Calculated properties

- As2 F12 Zn1 [P-1, No. 2]: HSE06 theoretical monolayer energy gap 7.20 eV
- Cs2 Ga1 Li1 P2 [Ibam, No. 72]: r2SCAN+rVV10 (remark: The free layer's ionisation energy lies outside the usual range, so it may be wrong) theoretical monolayer energy gap 0.38 eV